Calculated properties

## dissociation of adsorbed AlH2Cl into adsorbed AlHCl and H on the Al/Ni-terminated NiAl(110) surface
RPBE//rev-vdW-DF2 results
remark: this method puts whole depositions too far uphill
reaction energy (each species adsorbed separately): -0.25 eV

## the reaction SiN(CH3)2* → N(CH3)2* + Si* on Si-terminated MnP-type RhSi(011) (axes b < a < c)
r2SCAN+rVV10//rev-vdW-DF2 results
remark: not checked against measurements
reaction energy (each species adsorbed separately): -0.11 eV